substitutional oxygen on the carbon site in the vicinity of the polar-face 4H-SiC/SiO2 interface, z = 3.6 Å on the 4H-SiC side of interface 2 (C-face (000-1) 4H-SiC against SiO2), bonded to 4 Si atoms; HISS (remark: one site in one model; shallow levels aren't counted); stable charge with the Fermi level at the VBM of 4H-SiC: 2 e; stable charge with the Fermi level at the CBM of 4H-SiC: 0.00 e